{"compound": "interstitial hydrogen close to the interface of m-ZrO2(001) with amorphous SiO2", "system": "0.4 Å from interface 1 in a-SiO2, bonded to 1 O for q = +1 and to 2 Zr for q = -1", "method": "r2SCAN", "remark": "one site in one model; a metastable level in HSE06; the H stays a proton, with its electrons on the stack's own atoms; its depth differs with its charge; the same calculation in HSE06 missed its lab check", "transition level above valence band of monoclinic ZrO2 (0/-1) [eV]": 2.73}